| compound | functional | atomic volume [A^3/atom] |
|---|---|---|
| B1 strontium monotelluride | TPSS | 37.9 |